DFT results

monoclinic Lu2Ni5B4 (lutetium nickel boride) (C2/m, monoclinic) / DFT (r2SCAN) / shear modulus of elasticity: 84 GPa / Young's modulus (Y): 217 GPa
brannerite-type CdV2O6 (C2/m, monoclinic) / DFT (r2SCAN) / shear modulus of elasticity: 45 GPa / Young's modulus (Y): 114 GPa
chalcopyrite CuInTe2 / DFT (r2SCAN) / shear modulus of elasticity: 22 GPa / Young's modulus (Y): 57 GPa; vs experimental value: Young's modulus = 64 GPa (chalcopyrite, ultrasound)
Y2Ga7 (P-3m1) / DFT (r2SCAN) / shear modulus of elasticity: 32 GPa / Young's modulus (Y): 86 GPa
Ni2Pd13 (P-1) / DFT (r2SCAN) / shear modulus of elasticity: 58 GPa / Young's modulus (Y): 156 GPa
trigonal Ba2SrO3 (barium strontium oxide) (P-3m1, trigonal) / DFT (r2SCAN) / shear modulus of elasticity: 43 GPa / Young's modulus (Y): 108 GPa
trigonal CaMg5Bi4 intermetallic (P-3m1, trigonal) / DFT (r2SCAN) / shear modulus of elasticity: 20 GPa / Young's modulus (Y): 51 GPa
orthorhombic BaCdS2 (barium cadmium sulfide) (Pnma, orthorhombic) / r2SCAN+rVV10 / shear modulus of elasticity: 23 GPa / Young's modulus (Y): 60 GPa
orthorhombic Zr4BN (Imma, orthorhombic) / DFT (r2SCAN) / shear modulus of elasticity: 64 GPa / Young's modulus (Y): 164 GPa
orthorhombic OsSi2 (osmium silicide) (Cmce, orthorhombic) / DFT (r2SCAN) / shear modulus of elasticity: 135 GPa / Young's modulus (Y): 336 GPa
rhombohedral Mg5Ta3N8 (magnesium tantalum nitride) (R-3m, rhombohedral) / DFT (r2SCAN) / shear modulus of elasticity: 157 GPa / Young's modulus (Y): 378 GPa
orthorhombic SrSc2Te4 (strontium scandium telluride) (Pnma, orthorhombic) / DFT (r2SCAN) / shear modulus of elasticity: 25 GPa / Young's modulus (Y): 64 GPa
Nb3Te4 (P63/m) / DFT (r2SCAN) / shear modulus of elasticity: 39 GPa / Young's modulus (Y): 96 GPa
orthorhombic Mn3FeGe2 (manganese iron germanide) (Amm2, orthorhombic) / DFT (r2SCAN) / shear modulus of elasticity: 52 GPa / Young's modulus (Y): 133 GPa
chalcopyrite CdSnP2 (I-42d) / r2SCAN+rVV10 / shear modulus of elasticity: 31 GPa / Young's modulus (Y): 81 GPa
ScV2Ga4 (I4/mmm) / DFT (r2SCAN) / shear modulus of elasticity: 84 GPa / Young's modulus (Y): 200 GPa
chalcopyrite BeSnAs2 / r2SCAN+rVV10 / shear modulus of elasticity: 47 GPa / Young's modulus (Y): 115 GPa
tetragonal CoIn3 intermetallic (P4_2/mnm, tetragonal) / DFT (r2SCAN) / shear modulus of elasticity: 48 GPa / Young's modulus (Y): 121 GPa
orthorhombic KCaAl2F9 (potassium calcium aluminum fluoride) (C222_1, orthorhombic) / DFT (r2SCAN) / shear modulus of elasticity: 34 GPa / Young's modulus (Y): 84 GPa
tetragonal CaNi4P3 (calcium nickel phosphide) (P4/mmm, tetragonal) / DFT (r2SCAN) / shear modulus of elasticity: 75 GPa / Young's modulus (Y): 192 GPa
tetragonal Sr3Cu2Sc2O5S2 (I4/mmm, tetragonal) / DFT (r2SCAN) / shear modulus of elasticity: 50 GPa / Young's modulus (Y): 128 GPa
monoclinic Cr3FeAs4 (chromium iron arsenide) (P2/m, monoclinic) / DFT (r2SCAN) / shear modulus of elasticity: 57 GPa / Young's modulus (Y): 144 GPa
tetragonal AlF3 (aluminum fluoride) (P4/nmm, tetragonal) / DFT (r2SCAN) / shear modulus of elasticity: 78 GPa / Young's modulus (Y): 191 GPa
FeSbTe (P21/c) / DFT (r2SCAN) / shear modulus of elasticity: 81 GPa / Young's modulus (Y): 192 GPa